| compound | space group | case | functional | remark | lattice thermal conductivity along c at 300 K by the Boltzmann equation in r2SCAN+U, with one element's mass changed [W/(m K)] |
|---|---|---|---|---|---|
| RbCoMn2O6 (rubidium cobalt manganese oxide) | P-31m | temperature: 300, mass of: Rb, mass: 39.1 | Boltzmann equation in r²SCAN+U, with Rb's mass set to 39.1 | without scattering by spins | 2.17 |